formula & method & remark & result \\
\hline
Zr₀.₅₉Ba₀.₂₈Ge₀.₁₃O₁.₇₂ glass & r²SCAN & a learned potential made the glass & static dielectric constant 17.5 \\
Si-N-H glass (29 at.% N and 5 at.% H, balance Si, mass density 2.686 g cm⁻³) & r²SCAN with HSE06's shift & a learned potential made the glass; this method failed a lab check: refractive index & refractive index at 633 nm 3.443 \\
Ge₀.₂₇Se₀.₆₆S₀.₀₇ glass & r²SCAN with HSE06's shift & a learned potential made the glass & refractive index at 1550 nm 2.409 \\
In₀.₅₈Sn₀.₂₆Ga₀.₁₆O₁.₆₃ glass & r²SCAN+rVV10 & a learned potential made the glass & density 6.611 g/cm³; Young's modulus 112 GPa; mean coordination of the cations 5.55; mean bond length 2.097 Å; formation energy -1.80 eV/atom \\
Si₀.₅₂B₀.₄₈O₁.₇₆ glass & r²SCAN+rVV10 & a learned potential made the glass & density 2.037 g/cm³; Young's modulus 37.4 GPa; mean coordination of the cations 3.51; mean bond length 1.517 Å; formation energy -2.76 eV/atom \\
Al₀.₅₇B₀.₄₃O₁.₅ glass & r²SCAN & a learned potential made the glass & static dielectric constant 6.35 \\
Si₀.₄₂N₀.₂₂O₀.₁H₀.₂₆ glass (mass density 2.131 g cm⁻³) & r²SCAN+rVV10 & a learned potential made the glass & Young's modulus 88.5 GPa; mean bond length 1.896 Å; formation energy -0.764 eV/atom; pressure -0.45 GPa \\
amorphous Si85Na15 oxide & r²SCAN with HSE06's shift & a learned potential made the glass & calculated Tauc gap 7.01 eV; refractive index at 633 nm 1.461 \\
YZrMgOxNy glass (Y:Zr:Mg = 82:11:7, O:N = 72:28) & r²SCAN with HSE06's shift & a learned potential made the glass & calculated Tauc gap 3.34 eV; refractive index at 633 nm 2.217 \\
amorphous SiO$_{2}$–TiO$_{2}$ (92 mol% SiO$_{2}$, 8 mol% TiO$_{2}$) & r²SCAN & a learned potential made the glass & static dielectric constant 4.12 \\
Ga₀.₁₁Ge₀.₀₈Te₀.₈₁ glass & a learned potential & - & density 5.461 g/cm³; number density 28.15 atoms/nm³; mean coordination 2.629 \\
Si₀.₃₈Ca₀.₃₄Al₀.₂₈O₁.₅₂ glass & r²SCAN+rVV10 & a learned potential made the glass & density 2.885 g/cm³; Young's modulus 90.5 GPa; mean coordination of the cations 4.90; mean bond length 2.014 Å; formation energy -3.21 eV/atom \\